compound & symmetry & functional & result \\
\hline
LaIrPtGe2 & No. 129 & r2SCAN & size of the Ir NMR quadrupolar coupling CQ 41.9 MHz; max. NQR freq. (Ir) 21.0 MHz; Vzz at the Pt nucleus -0.96 ×10²¹ V/m²; EFG asymmetry parameter η at the Pt site 0.00 \\
Cs2IrBr2F4 & I4/mmm & r2SCAN+rVV10 & size of the Ir NMR quadrupolar coupling CQ 840 MHz; max. NQR freq. (Ir) 420 MHz \\